| compound | system | method | remark | enthalpy at 298 K with respect to the infinitely separated reactants [kJ mol⁻¹] |
|---|---|---|---|---|
| pre-reactive complex in the gas-phase reaction of MoOCl₄ with SiH₃OH to give MoO(OSiH₃)Cl₃ and HCl | singlet; second reactant: a molecular model of a lone silanol, in its smallest model; surface modeled: silica | PBE0-D3(BJ)//ωB97X-D3(BJ) | not checked against measurements | -51.7 |
| product complex for the gas-phase ligand-exchange reaction IrF₆ + AlH(CH₃)₂ → IrHF₅ + Al(CH₃)₂F | quartet state | PW6B95-D3(BJ)//ωB97X-D3(BJ) | not checked against measurements; strong spin-orbit coupling is left out | -507.7 |
| reactant complex of the gas-phase reaction Al(CH3CH(CH3)O)(CH3)2 + Si(OCH3)(OSiH3)3 → Al(OSi(OSiH3)3)(CH3CH(CH3)O)(CH3) + C2H6 | singlet; second reactant: a molecular model of a methoxy group; surface modeled: silica | PBE0-D3(BJ)//ωB97X-D3(BJ) | not checked against measurements | -96.1 |
| reactant complex (RC) of the oxidative addition PtCl₂(CO)₂(g) + N₂H₄(g) → Pt(NH₂)₂Cl₂(CO)₂(g) | spin multiplicity 1 | r2SCAN-D4//ωB97X-D3(BJ) | not checked against measurements | -29.4 |
| pre-reactive complex for HfI₄ + Si(NH₂)(OSiH₃)₃ → Hf(NHSi(OSiH₃)₃)I3 + HI (gas phase) | singlet; second reactant: a molecular model of an amino group on oxide; surface modeled: silicon oxynitride | PW6B95-D3(BJ)//ωB97X-D3(BJ) | not checked against measurements | -135.4 |
| reactant complex (RC) of the oxidative addition PtCl₂(CO)₂(g) + CH₃CH₂I(g) → Pt(C₂H₅)Cl₂I(CO)₂(g) | spin multiplicity 1 | PBE0-D3(BJ)//ωB97X-D3(BJ) | not checked against measurements | -27.0 |
| product complex of the gas-phase protolysis Ir(EtCp)(chd) + N2H4 → Ir(NH2NH)(chd) + EtCpH | singlet; EtCpH: 1-ethylcyclopentadiene, chd: 1,3-cyclohexadiene | ωB97M-V//ωB97X-D3(BJ) | not checked against measurements | 89.9 |
| reactant complex (RC) of the oxidative addition Ru(CH₂CHCHCH₂)(CO)₂(g) + HCl(g) → RuH(CH₂CHCHCH₂)Cl(CO)₂(g) | spin multiplicity 1 | r2SCAN-D4//ωB97X-D3(BJ) | not checked against measurements | -40.5 |